{"compound": "a shorted capacitor of wurtzite Al0.67Sc0.33N (0001) between Pt(111) electrodes", "system": "8 cation planes thick, ordered alloy with zigzag chains of the rarer cation, fcc Pt strained to fit the film, abrupt single-domain model, with Mo in place of the metal of the electrode's first plane at its top interface, polarized toward the top interface", "method": "PBEsol on r2SCAN+rVV10 geometries", "remark": "the same calculation in HSE06 missed its lab check; an electrode reconstructed", "φ_Bn at the interface where P points from the electrode into the film [eV]": 1.50, "Φ_n (P pointing toward the interface) [eV]": 1.21, "E_F − E_V at the interface that the polarisation points away from [eV]": 1.25, "Schottky barrier for holes Φ_Bp (P toward the contact) [eV]": 1.54}